First-principles data

Q: What does r²SCAN+rVV10 give for Hf-doped Sr5Ti4O13 (Ruddlesden-Popper phase, 1 Ti replaced per 2 formula units) (C2, fully optimized at zero pressure) (remark: not checked against measurements)?
A: The average bond length at the Sr sites is 2.707 Å, the shortest Sr bond length is 2.465 Å, the Sr effective coordination number is 10.2, the maximum deviation of strontium from its ideal crystallographic position is 0.10 Å, the average bond length at the Ti sites is 1.955 Å and the shortest Ti bond length is 1.926 Å.

Q: What does B3LYP-D4/C-PCM give for the first transition state in the aqueous cleavage of the Si-C bond of SiF3-CH=CH2 (a cluster model of a low-k film, as made or after a plasma) by water (3 further explicit waters, in pure water, associative path; at this point: Si-O forms)?
A: The Si-C bond distance (bond to the leaving group) is 1.836 Å, the modulus of the imaginary frequency ωi is 108 1/cm, the length of the forming Si–O bond is 2.300 Å and the ∠(incoming group···central atom–leaving group) is 83 deg.

Q: What does DFT (r2SCAN) give for WC (P-6m2, no. 187) (WC-type phase, stretched in the [0001] direction under uniaxial stress conditions) (remark: this method missed its lab check; in r2SCAN an instability sets in before the peak)?
A: The tensile σ_ideal (first true-stress peak) is 111.9 GPa and the ideal strength to Young's modulus ratio is 0.120.

Q: What does DFT (r2SCAN) give for an In atom (bonded to 6 O; 3.61 Å from the defect) at interstitial H (charge -1; as H on metal; nearest metals In at 1.8 Å, In at 1.9 Å, Ga at 2.8 Å, In at 3.1 Å and In at 3.4 Å) in a-In-Ga-O (cation ratio In:Ga = 3:1) (remark: not checked against measurements; a learned potential made the glass; usually not the lowest form at this charge; without the cell's charged background, about 0.2 eV higher per unit of positive charge; with the core hole its sign may differ)?
A: The In 1s binding energy shift in the initial-state approximation, relative to the In mean in the pristine film is -0.01 eV and the initial-state In 1s core-level shift (CLS) from the same atom's binding energy in the pristine structure is -0.02 eV.